Calculated properties

CsCuScCl5 in C2/c was studied in HSE06, where its calculated E$_{g}$^dir equals 3.14 eV and its bandgap calculated with spin–orbit coupling (SOC) equals 3.10 eV.

MgHg$_{2}$S$_{3}$ in Imm2 was studied in r2SCAN+rVV10, where its calculated E$_{g}$^dir equals 0.93 eV and its bandgap calculated with spin–orbit coupling (SOC) equals 0.91 eV.

Within HSE06, Tl$_{3}$V$_{2}$Cl$_{7}$ in Cmmm is found to have a calculated E$_{g}$^dir of 2.96 eV and a bandgap calculated with spin–orbit coupling (SOC) of 2.70 eV.

La$_{2}$CdPdO$_{6}$ in P2$_{1}$/c was studied in HSE06, where its calculated E$_{g}$^dir equals 2.95 eV and its bandgap calculated with spin–orbit coupling (SOC) equals 2.91 eV.

Within HSE06, RbCo$_{2}$SbBr$_{8}$ in R-3 is found to have a calculated E$_{g}$^dir of 3.30 eV and a bandgap calculated with spin–orbit coupling (SOC) of 3.16 eV.

Within HSE06, Nd(BF$_{4}$)$_{3}$ in P6$_{3}$/m (remark: 4f levels left out) is found to have a calculated E$_{g}$^dir of 10.24 eV.

Y$_{3}$AlO$_{6}$ in R-3 was studied in HSE06, where its calculated E$_{g}$^dir equals 6.37 eV and its bandgap calculated with spin–orbit coupling (SOC) equals 6.37 eV.

UNpO$_{4}$ in R-3m was studied in r2SCAN+U, where its calculated E$_{g}$^dir equals 0.75 eV and its bandgap calculated with spin–orbit coupling (SOC) equals 0.67 eV.

Li$_{2}$NbVS$_{4}$ in P-6m2 was studied in HSE06, where its calculated E$_{g}$^dir equals 0.62 eV.

K4ZnBi2 in C2221 was studied in HSE06, where its calculated E$_{g}$^dir equals 0.98 eV, its bandgap calculated with spin–orbit coupling (SOC) equals 0.56 eV and its calculated direct gap E$_{g}$,dir with spin-orbit coupling included equals 0.56 eV.

AgBiSnSe$_{3}$ in P2$_{1}$/m was studied in HSE06, where its calculated E$_{g}$^dir equals 1.39 eV, its bandgap calculated with spin–orbit coupling (SOC) equals 0.91 eV and its calculated direct gap E$_{g}$,dir with spin-orbit coupling included equals 1.02 eV.

SrCaPI in R3m was studied in r2SCAN+rVV10, where its calculated E$_{g}$^dir equals 2.05 eV and its bandgap calculated with spin–orbit coupling (SOC) equals 1.83 eV.

Within GW (G₀W₀@r2SCAN), half-Heusler YNiBi in F-43m is found to have a calculated E$_{g}$^dir of 1.03 eV, a VBM quasiparticle weight Z of 0.76, a QP weight at the CBM of 0.71 and a calculated direct gap E$_{g}$,dir with spin-orbit coupling included of 0.91 eV.

Within HSE06, Tm6RuO12 in R-3 (remark: 4f levels left out) is found to have a calculated E$_{g}$^dir of 0.94 eV.

Rb$_{5}$SiAs$_{3}$ in Pnma was studied in HSE06, where its calculated E$_{g}$^dir equals 1.28 eV and its bandgap calculated with spin–orbit coupling (SOC) equals 1.22 eV.

Cs$_{2}$SnS$_{4}$ in C2/m was studied in r2SCAN+rVV10, where its calculated E$_{g}$^dir equals 2.44 eV and its bandgap calculated with spin–orbit coupling (SOC) equals 2.32 eV.

SrTcH$_{9}$ in P6$_{3}$/mmc was studied in HSE06, where its calculated E$_{g}$^dir equals 4.29 eV and its bandgap calculated with spin–orbit coupling (SOC) equals 4.21 eV.

Within HSE06, CuP4S3I in Cmce is found to have a calculated E$_{g}$^dir of 2.48 eV, a bandgap calculated with spin–orbit coupling (SOC) of 2.37 eV and a calculated direct gap E$_{g}$,dir with spin-orbit coupling included of 2.39 eV.

Within HSE06, BaGeAs$_{2}$ in C2/c is found to have a calculated E$_{g}$^dir of 1.25 eV and a bandgap calculated with spin–orbit coupling (SOC) of 1.15 eV.

Within HSE06, cubic perovskite RbVF$_{3}$ is found to have a calculated E$_{g}$^dir of 4.31 eV.

Within r2SCAN+rVV10, K$_{3}$ErSc$_{2}$Te$_{6}$ in C2/m (remark: 4f levels left out) is found to have a calculated E$_{g}$^dir of 1.79 eV, a bandgap calculated with spin–orbit coupling (SOC) of 0.93 eV and a calculated direct gap E$_{g}$,dir with spin-orbit coupling included of 1.50 eV.

Within HSE06, Rb$_{4}$OICl in Cmcm is found to have a calculated E$_{g}$^dir of 1.88 eV, a bandgap calculated with spin–orbit coupling (SOC) of 1.88 eV and a calculated direct gap E$_{g}$,dir with spin-orbit coupling included of 1.88 eV.

Tl$_{2}$SnO$_{3}$ in Pnma was studied in HSE06, where its calculated E$_{g}$^dir equals 1.97 eV, its bandgap calculated with spin–orbit coupling (SOC) equals 1.68 eV and its calculated direct gap E$_{g}$,dir with spin-orbit coupling included equals 1.84 eV.

Within HSE06, Cs$_{3}$Rb$_{2}$KH$_{6}$ in C2/m is found to have a calculated E$_{g}$^dir of 3.48 eV and a bandgap calculated with spin–orbit coupling (SOC) of 3.43 eV.